Simulation summary

[r2SCAN+D3(BJ)-ATM+SOC] (11-20)-oriented MoNbTi surface (P3m1, trigonal), d_slab = 6.7 Å (remark: doubtful: it includes the strain energy of another functional's geometry): surface energy = 2.67 J/m²